Simulation summary

HSE06 on r2SCAN geometries run on non-crystalline In-Zn oxide of metal composition In:Zn = 1:3, O atom (neighbours Zn at 2.01 Å (which has 4 O), Zn at 2.03 Å (4 O), In at 2.20 Å (5 O), In at 2.32 Å (6 O); 3.14 Å from the defect) at an O vacancy (charge +1; the missing O was bonded to 4 Zn; nearest metals Zn at 1.9 Å, Zn at 2.1 Å, Zn at 2.3 Å, Zn at 2.4 Å and Zn at 3.4 Å) (remark: not checked against measurements; a learned potential made the glass; the structure isn't a minimum in HSE06; it may ionize in a larger cell; this form is never the stable one in HSE06) finished: Fermi contact coupling A_iso of ¹⁷O = -35.4 MHz, smallest-magnitude principal value of the ¹⁷O hyperfine tensor = -30.1 MHz, oxygen-17 principal hyperfine parameter A of intermediate magnitude = -30.2 MHz, principal ¹⁷O hyperfine coupling constant of largest magnitude = -46.1 MHz
HSE06 on r2SCAN geometries run on amorphous In-Ga-Zn oxide (In:Ga:Zn = 1:3:6), O atom (neighbours Ga at 1.85 Å (which has 3 O), Ga at 1.88 Å (4 O), Zn at 1.98 Å (5 O); 2.97 Å from the defect) at an O vacancy (charge +1; the missing O was bonded to 1 In, 1 Ga and 1 Zn; nearest metals Ga at 2.1 Å, In at 2.1 Å, Zn at 2.5 Å, Zn at 3.2 Å and Ga at 3.4 Å) (remark: not checked against measurements; a learned potential made the glass; this form is never the stable one in HSE06) finished: Fermi contact coupling A_iso of ¹⁷O = -71.8 MHz, smallest-magnitude principal value of the ¹⁷O hyperfine tensor = -60.5 MHz, oxygen-17 principal hyperfine parameter A of intermediate magnitude = -61.0 MHz, principal ¹⁷O hyperfine coupling constant of largest magnitude = -94.0 MHz
LAK on r2SCAN geometries run on amorphous oxide with a metal composition of In:Ga:Zn = 1:4:1, O atom (neighbours Ga at 1.83 Å (which has 5 O), Zn at 1.94 Å (4 O), Zn at 2.04 Å (5 O); 2.35 Å from the defect) at an O vacancy holding two H (charge +1; as two H on metals; the missing O was bonded to 3 Ga and 1 Zn; nearest metals Ga at 1.8 Å, Ga at 2.0 Å, Ga at 2.4 Å, Zn at 2.5 Å and Ga at 3.5 Å) (remark: a learned potential made the glass; the structure isn't a minimum in HSE06; this form is never the stable one in HSE06) finished: Fermi contact coupling A_iso of ¹⁷O = -32.9 MHz, smallest-magnitude principal value of the ¹⁷O hyperfine tensor = -20.0 MHz, oxygen-17 principal hyperfine parameter A of intermediate magnitude = -20.2 MHz, principal ¹⁷O hyperfine coupling constant of largest magnitude = -58.6 MHz
r2SCAN meta-GGA run on amorphous In-Ga-Zn oxide (In:Ga:Zn = 2:1:1), O atom (neighbours Zn at 1.97 Å (which has 4 O), In at 2.02 Å (4 O), In at 2.23 Å (6 O), In at 2.48 Å (6 O); 2.42 Å from the defect) at an O vacancy (charge +1; the missing O was bonded to 2 In and 2 Zn; nearest metals Zn at 1.8 Å, Zn at 1.9 Å, In at 2.0 Å, In at 2.4 Å and Ga at 3.7 Å) (remark: not checked against measurements; a learned potential made the glass; it may ionize in a larger cell; this form is never the stable one in HSE06) finished: Fermi contact coupling A_iso of ¹⁷O = -48.3 MHz, smallest-magnitude principal value of the ¹⁷O hyperfine tensor = -39.5 MHz, oxygen-17 principal hyperfine parameter A of intermediate magnitude = -40.2 MHz, principal ¹⁷O hyperfine coupling constant of largest magnitude = -65.3 MHz
LAK on r2SCAN geometries run on low-density a-InGaZnO4 (ρ = 5.24 g/cm³), O atom (neighbours In at 2.07 Å (which has 4 O), Ga at 2.07 Å (5 O), Zn at 2.09 Å (4 O), Zn at 2.13 Å (3 O); 2.93 Å from the defect) at an O vacancy (charge +1; the missing O was bonded to 1 In and 2 Zn; nearest metals Zn at 1.7 Å, In at 2.2 Å, Zn at 2.3 Å, Zn at 3.7 Å and In at 4.0 Å) (remark: not checked against measurements; a learned potential made the glass; this form is never the stable one in HSE06) finished: Fermi contact coupling A_iso of ¹⁷O = -31.9 MHz, smallest-magnitude principal value of the ¹⁷O hyperfine tensor = -23.5 MHz, oxygen-17 principal hyperfine parameter A of intermediate magnitude = -23.8 MHz, principal ¹⁷O hyperfine coupling constant of largest magnitude = -48.3 MHz
LAK on r2SCAN geometries run on amorphous Ga-Zn oxide (Ga:Zn = 1:5), O atom (neighbours Ga at 1.88 Å (which has 3 O), Zn at 2.03 Å (4 O), Zn at 2.04 Å (4 O), Zn at 2.10 Å (4 O); 3.47 Å from the defect) at an O vacancy holding one H (charge 0; as H on metal; the missing O was bonded to 1 Ga and 3 Zn; nearest metals Ga at 1.7 Å, Zn at 2.0 Å, Zn at 2.0 Å, Zn at 2.2 Å and Zn at 3.1 Å) (remark: not checked against measurements; a learned potential made the glass; this form is never the stable one in HSE06) finished: Fermi contact coupling A_iso of ¹⁷O = -49.3 MHz, smallest-magnitude principal value of the ¹⁷O hyperfine tensor = -38.0 MHz, oxygen-17 principal hyperfine parameter A of intermediate magnitude = -38.2 MHz, principal ¹⁷O hyperfine coupling constant of largest magnitude = -71.7 MHz
LAK on r2SCAN geometries run on amorphous oxide with a metal composition of In:Ga:Zn = 1:2:1, O atom (neighbours Ga at 1.86 Å (which has 3 O), Ga at 1.96 Å (4 O), In at 2.17 Å (6 O), Zn at 2.34 Å (5 O); 3.02 Å from the defect) at an O vacancy (charge +1; the missing O was bonded to 1 In, 2 Ga and 1 Zn; nearest metals Ga at 1.8 Å, Zn at 2.3 Å, Ga at 2.4 Å, In at 2.5 Å and Ga at 3.6 Å) (remark: not checked against measurements; a learned potential made the glass; this form is never the stable one in HSE06) finished: Fermi contact coupling A_iso of ¹⁷O = -42.9 MHz, smallest-magnitude principal value of the ¹⁷O hyperfine tensor = -31.7 MHz, oxygen-17 principal hyperfine parameter A of intermediate magnitude = -32.3 MHz, principal ¹⁷O hyperfine coupling constant of largest magnitude = -64.8 MHz
HSE06 on r2SCAN geometries run on non-crystalline In-Ga oxide of metal composition In:Ga = 1:1, O atom (neighbours Ga at 1.94 Å (which has 5 O), In at 2.10 Å (4 O), In at 2.24 Å (6 O), In at 2.27 Å (6 O); 3.38 Å from the defect) at an O vacancy (charge +1; the missing O was bonded to 1 In and 2 Ga; nearest metals Ga at 1.7 Å, In at 1.9 Å, Ga at 2.5 Å, Ga at 3.3 Å and In at 3.4 Å) (remark: not checked against measurements; a learned potential made the glass; this form is never the stable one in HSE06) finished: Fermi contact coupling A_iso of ¹⁷O = -22.5 MHz, smallest-magnitude principal value of the ¹⁷O hyperfine tensor = -13.3 MHz, oxygen-17 principal hyperfine parameter A of intermediate magnitude = -13.4 MHz, principal ¹⁷O hyperfine coupling constant of largest magnitude = -40.7 MHz
r2SCAN meta-GGA run on amorphous oxide with a metal composition of In:Ga:Zn = 5:1:6, O atom (neighbours Zn at 1.95 Å (which has 4 O), Zn at 2.07 Å (3 O), In at 2.24 Å (5 O), In at 2.30 Å (6 O); 2.66 Å from the defect) at an O vacancy holding one H (charge 0; as H on metal; the missing O was bonded to 1 In and 3 Zn; nearest metals Zn at 1.9 Å, Zn at 2.0 Å, In at 2.2 Å, Zn at 2.2 Å and Zn at 3.1 Å) (remark: not checked against measurements; a learned potential made the glass; it may ionize in a larger cell; this form is never the stable one in HSE06) finished: Fermi contact coupling A_iso of ¹⁷O = -39.8 MHz, smallest-magnitude principal value of the ¹⁷O hyperfine tensor = -34.5 MHz, oxygen-17 principal hyperfine parameter A of intermediate magnitude = -35.4 MHz, principal ¹⁷O hyperfine coupling constant of largest magnitude = -49.6 MHz
r2SCAN meta-GGA run on amorphous Ga-Zn oxide (Ga:Zn = 1:1), O atom (neighbours Ga at 1.87 Å (which has 3 O), Ga at 1.93 Å (5 O), Zn at 2.10 Å (4 O), Zn at 2.21 Å (5 O); 2.3 Å from the defect) at an O vacancy (charge +1; the missing O was bonded to 1 Ga and 2 Zn; nearest metals Ga at 1.8 Å, Zn at 2.1 Å, Zn at 2.2 Å, Ga at 2.9 Å and Ga at 3.3 Å) (remark: not checked against measurements; a learned potential made the glass; this form is never the stable one in HSE06) finished: Fermi contact coupling A_iso of ¹⁷O = -77.0 MHz, smallest-magnitude principal value of the ¹⁷O hyperfine tensor = -59.0 MHz, oxygen-17 principal hyperfine parameter A of intermediate magnitude = -59.0 MHz, principal ¹⁷O hyperfine coupling constant of largest magnitude = -113 MHz
HSE06 on r2SCAN geometries run on non-crystalline Ga-Zn oxide of metal composition Ga:Zn = 5:1, O atom (neighbours Ga at 1.81 Å (which has 3 O), Ga at 1.88 Å (4 O), Ga at 1.97 Å (5 O); 1.96 Å from the defect) at an O vacancy holding one H (charge 0; as H on metal; the missing O was bonded to 3 Ga; nearest metals Ga at 1.6 Å, Ga at 1.7 Å, Ga at 1.9 Å, Zn at 3.2 Å and Ga at 3.3 Å) (remark: not checked against measurements; a learned potential made the glass; this form is never the stable one in HSE06) finished: Fermi contact coupling A_iso of ¹⁷O = -38.9 MHz, smallest-magnitude principal value of the ¹⁷O hyperfine tensor = -22.5 MHz, oxygen-17 principal hyperfine parameter A of intermediate magnitude = -23.0 MHz, principal ¹⁷O hyperfine coupling constant of largest magnitude = -71.2 MHz
r2SCAN meta-GGA run on amorphous oxide with a metal composition of In:Ga:Zn = 3:2:1, O atom (neighbours Ga at 1.88 Å (which has 4 O), Ga at 1.91 Å (4 O), In at 2.13 Å (4 O); 3.24 Å from the defect) at an O vacancy (charge +1; the missing O was bonded to 3 In and 1 Ga; nearest metals In at 1.6 Å, Ga at 2.0 Å, In at 2.5 Å, In at 2.7 Å and Zn at 3.3 Å) (remark: not checked against measurements; a learned potential made the glass; it may ionize in a larger cell; this form is never the stable one in HSE06) finished: Fermi contact coupling A_iso of ¹⁷O = -51.5 MHz, smallest-magnitude principal value of the ¹⁷O hyperfine tensor = -48.2 MHz, oxygen-17 principal hyperfine parameter A of intermediate magnitude = -48.6 MHz, principal ¹⁷O hyperfine coupling constant of largest magnitude = -57.6 MHz
LAK on r2SCAN geometries run on amorphous oxide with a metal composition of In:Ga:Zn = 1:1:2, O atom (neighbours Ga at 1.85 Å (which has 3 O), Zn at 2.00 Å (4 O), In at 2.26 Å (6 O); 2.75 Å from the defect) at an O vacancy (charge +1; the missing O was bonded to 1 In, 1 Ga and 2 Zn; nearest metals Ga at 1.7 Å, Zn at 2.2 Å, In at 2.4 Å, Zn at 2.9 Å and Ga at 3.2 Å) (remark: not checked against measurements; a learned potential made the glass; this form is never the stable one in HSE06) finished: Fermi contact coupling A_iso of ¹⁷O = -44.2 MHz, smallest-magnitude principal value of the ¹⁷O hyperfine tensor = -32.7 MHz, oxygen-17 principal hyperfine parameter A of intermediate magnitude = -33.3 MHz, principal ¹⁷O hyperfine coupling constant of largest magnitude = -66.6 MHz
LAK on r2SCAN geometries run on non-crystalline In-Ga oxide of metal composition In:Ga = 1:2, O atom (neighbours Ga at 1.82 Å (which has 4 O), Ga at 1.88 Å (4 O), In at 2.15 Å (4 O); 2.83 Å from the defect) at an O vacancy (charge +1; the missing O was bonded to 1 In and 3 Ga; nearest metals Ga at 2.1 Å, In at 2.1 Å, Ga at 2.2 Å, Ga at 2.4 Å and Ga at 3.2 Å) (remark: not checked against measurements; a learned potential made the glass; it may ionize in a larger cell; this form is never the stable one in HSE06) finished: Fermi contact coupling A_iso of ¹⁷O = -102 MHz, smallest-magnitude principal value of the ¹⁷O hyperfine tensor = -92.0 MHz, oxygen-17 principal hyperfine parameter A of intermediate magnitude = -93.0 MHz, principal ¹⁷O hyperfine coupling constant of largest magnitude = -120 MHz
LAK on r2SCAN geometries run on non-crystalline In-Ga oxide of metal composition In:Ga = 2:1, O atom (neighbours Ga at 2.01 Å (which has 4 O), In at 2.08 Å (5 O), In at 2.22 Å (6 O), In at 2.31 Å (6 O); 3.12 Å from the defect) at an O vacancy (charge +1; the missing O was bonded to 2 In and 1 Ga; nearest metals Ga at 1.9 Å, In at 2.0 Å, In at 2.7 Å, In at 3.3 Å and In at 3.5 Å) (remark: not checked against measurements; a learned potential made the glass; it may ionize in a larger cell; this form is never the stable one in HSE06) finished: Fermi contact coupling A_iso of ¹⁷O = -45.0 MHz, smallest-magnitude principal value of the ¹⁷O hyperfine tensor = -35.9 MHz, oxygen-17 principal hyperfine parameter A of intermediate magnitude = -36.2 MHz, principal ¹⁷O hyperfine coupling constant of largest magnitude = -63.0 MHz
r2SCAN meta-GGA run on amorphous Ga2O3, O atom (neighbours Ga at 1.86 Å (which has 4 O), Ga at 1.92 Å (4 O), Ga at 1.99 Å (5 O); 2.9 Å from the defect) at an O vacancy (charge +1; the missing O was bonded to 3 Ga; nearest metals Ga at 1.7 Å, Ga at 2.0 Å, Ga at 2.3 Å, Ga at 3.3 Å and Ga at 3.3 Å) (remark: not checked against measurements; a learned potential made the glass; this form is never the stable one in HSE06) finished: Fermi contact coupling A_iso of ¹⁷O = -66.1 MHz, smallest-magnitude principal value of the ¹⁷O hyperfine tensor = -56.6 MHz, oxygen-17 principal hyperfine parameter A of intermediate magnitude = -56.6 MHz, principal ¹⁷O hyperfine coupling constant of largest magnitude = -85.2 MHz
LAK on r2SCAN geometries run on amorphous oxide with a metal composition of In:Ga:Zn = 1:3:2, O atom (neighbours Ga at 1.88 Å (which has 3 O), Ga at 1.88 Å (4 O), Zn at 1.96 Å (4 O); 2.75 Å from the defect) at an O vacancy (charge +1; the missing O was bonded to 3 In and 1 Ga; nearest metals Ga at 1.8 Å, In at 2.4 Å, In at 2.5 Å, In at 2.6 Å and Zn at 3.0 Å) (remark: not checked against measurements; a learned potential made the glass; this form is never the stable one in HSE06) finished: Fermi contact coupling A_iso of ¹⁷O = -72.4 MHz, smallest-magnitude principal value of the ¹⁷O hyperfine tensor = -63.0 MHz, oxygen-17 principal hyperfine parameter A of intermediate magnitude = -63.2 MHz, principal ¹⁷O hyperfine coupling constant of largest magnitude = -91.2 MHz
LAK on r2SCAN geometries run on non-crystalline Ga-Zn oxide of metal composition Ga:Zn = 2:1, O atom (neighbours Ga at 1.80 Å (which has 4 O), Ga at 1.94 Å (5 O), Ga at 1.97 Å (3 O); 2.9 Å from the defect) at an O vacancy holding one H (charge 0; as H on metal; the missing O was bonded to 2 Ga and 2 Zn; nearest metals Ga at 1.9 Å, Zn at 2.1 Å, Ga at 2.1 Å, Zn at 3.2 Å and Ga at 3.2 Å) (remark: not checked against measurements; a learned potential made the glass; this form is never the stable one in HSE06) finished: Fermi contact coupling A_iso of ¹⁷O = -35.1 MHz, smallest-magnitude principal value of the ¹⁷O hyperfine tensor = -25.5 MHz, oxygen-17 principal hyperfine parameter A of intermediate magnitude = -25.6 MHz, principal ¹⁷O hyperfine coupling constant of largest magnitude = -54.1 MHz
HSE06 on r2SCAN geometries run on amorphous oxide with a metal composition of In:Ga:Zn = 2:1:3, O atom (neighbours Ga at 1.80 Å (which has 3 O), Zn at 1.97 Å (4 O), In at 2.12 Å (6 O); 2.76 Å from the defect) at an O vacancy holding one H (charge 0; as H on metal; the missing O was bonded to 2 In, 1 Ga and 1 Zn; nearest metals Zn at 2.1 Å, In at 2.2 Å, In at 2.2 Å, Ga at 2.2 Å and Zn at 3.4 Å) (remark: not checked against measurements; a learned potential made the glass; this form is never the stable one in HSE06) finished: Fermi contact coupling A_iso of ¹⁷O = -9.8 MHz, smallest-magnitude principal value of the ¹⁷O hyperfine tensor = -1.3 MHz, oxygen-17 principal hyperfine parameter A of intermediate magnitude = -1.6 MHz, principal ¹⁷O hyperfine coupling constant of largest magnitude = -26.6 MHz
r2SCAN meta-GGA run on non-crystalline In-Zn oxide of metal composition In:Zn = 1:2, O atom (neighbours Zn at 1.94 Å (which has 4 O), Zn at 1.95 Å (4 O), Zn at 2.02 Å (4 O), In at 2.30 Å (4 O); 3.5 Å from the defect) at an O vacancy (charge +1; the missing O was bonded to 1 In and 3 Zn; nearest metals In at 2.2 Å, Zn at 2.4 Å, Zn at 2.5 Å, Zn at 2.6 Å and Zn at 3.3 Å) (remark: not checked against measurements; a learned potential made the glass; the structure isn't a minimum in HSE06; it may ionize in a larger cell; this form is never the stable one in HSE06) finished: Fermi contact coupling A_iso of ¹⁷O = -63.8 MHz, smallest-magnitude principal value of the ¹⁷O hyperfine tensor = -52.0 MHz, oxygen-17 principal hyperfine parameter A of intermediate magnitude = -52.1 MHz, principal ¹⁷O hyperfine coupling constant of largest magnitude = -87.4 MHz
LAK on r2SCAN geometries run on amorphous oxide with a metal composition of In:Ga:Zn = 2:3:1, O atom (neighbours Ga at 1.81 Å (which has 3 O), Ga at 1.87 Å (4 O), In at 2.25 Å (5 O); 2.86 Å from the defect) at an O vacancy (charge +1; the missing O was bonded to 2 Ga and 1 Zn; nearest metals Ga at 1.8 Å, Ga at 1.8 Å, Zn at 2.7 Å, Ga at 3.5 Å and Zn at 3.5 Å) (remark: not checked against measurements; a learned potential made the glass; this form is never the stable one in HSE06) finished: Fermi contact coupling A_iso of ¹⁷O = -25.4 MHz, smallest-magnitude principal value of the ¹⁷O hyperfine tensor = -12.6 MHz, oxygen-17 principal hyperfine parameter A of intermediate magnitude = -12.8 MHz, principal ¹⁷O hyperfine coupling constant of largest magnitude = -51.0 MHz
HSE06 on r2SCAN geometries run on amorphous In-Ga-Zn oxide (In:Ga:Zn = 3:1:1), O atom (neighbours In at 2.12 Å (which has 4 O), In at 2.21 Å (6 O), In at 2.26 Å (5 O), In at 2.27 Å (6 O); 2.7 Å from the defect) at an O vacancy holding one H (charge 0; as H on metal; the missing O was bonded to 3 In; nearest metals In at 2.0 Å, In at 2.1 Å, In at 2.1 Å, Ga at 3.5 Å and In at 3.8 Å) (remark: not checked against measurements; a learned potential made the glass; it may ionize in a larger cell; this form is never the stable one in HSE06) finished: Fermi contact coupling A_iso of ¹⁷O = -64.3 MHz, smallest-magnitude principal value of the ¹⁷O hyperfine tensor = -53.9 MHz, oxygen-17 principal hyperfine parameter A of intermediate magnitude = -54.2 MHz, principal ¹⁷O hyperfine coupling constant of largest magnitude = -84.8 MHz
LAK on r2SCAN geometries run on amorphous oxide with a metal composition of In:Ga:Zn = 4:2:3, O atom (neighbours Ga at 1.87 Å (which has 3 O), Zn at 1.97 Å (4 O), Zn at 2.01 Å (4 O), In at 2.44 Å (6 O); 2.86 Å from the defect) at an O vacancy (charge +1; the missing O was bonded to 1 In, 1 Ga and 1 Zn; nearest metals Ga at 1.7 Å, In at 2.3 Å, Zn at 2.4 Å, In at 2.9 Å and Zn at 3.2 Å) (remark: not checked against measurements; a learned potential made the glass; it may ionize in a larger cell; this form is never the stable one in HSE06) finished: Fermi contact coupling A_iso of ¹⁷O = -43.2 MHz, smallest-magnitude principal value of the ¹⁷O hyperfine tensor = -33.1 MHz, oxygen-17 principal hyperfine parameter A of intermediate magnitude = -33.5 MHz, principal ¹⁷O hyperfine coupling constant of largest magnitude = -62.9 MHz
r2SCAN meta-GGA run on amorphous oxide with a metal composition of In:Ga:Zn = 2:1:2, O atom (neighbours Zn at 2.05 Å (which has 4 O), In at 2.16 Å (5 O), In at 2.28 Å (5 O), In at 2.38 Å (5 O); 2.35 Å from the defect) with the most spin in its sphere at interstitial H (charge 0; as H on metal; nearest metals Zn at 1.7 Å, In at 2.0 Å, Zn at 3.1 Å, In at 3.2 Å and Ga at 3.3 Å) (remark: a learned potential made the glass; the structure isn't a minimum in HSE06; this form is never the stable one in HSE06) finished: Fermi contact coupling A_iso of ¹⁷O = -34.0 MHz, smallest-magnitude principal value of the ¹⁷O hyperfine tensor = -1.0 MHz, oxygen-17 principal hyperfine parameter A of intermediate magnitude = -1.0 MHz, principal ¹⁷O hyperfine coupling constant of largest magnitude = -99.0 MHz